crystal  case  functional  remark  0 K thermochemical limit for the reaction [eV]
gas-phase ion-pair formation e⁻ + iPrCp → C5H4⁻ (SMILES [C]1C=CC=C1) + iPr⁺ + e⁻  parent molecule: isopropylcyclopentadienyl radical  PBE0-D3(BJ)//ωB97X-D3(BJ)  not checked against measurements  9.91
reaction HfOF2(g) + e⁻ → HfF2⁻(g) + O(g)  -  r2SCAN-D4//ωB97X-D3(BJ)  not checked against measurements  6.25
gas-phase dissociative electron attachment e⁻ + TiCp(NH2)3 → TiCp(NH2)2 + NH2⁻  -  B2GP-PLYP-D3(BJ)//ωB97X-D3(BJ)  not checked against measurements  2.67
the gas-phase ion-pair formation e⁻ + As(O)H2 → AsH2⁺ + O⁻ + e⁻  -  B2GP-PLYP-D3(BJ)//ωB97X-D3(BJ)  not checked against measurements  11.13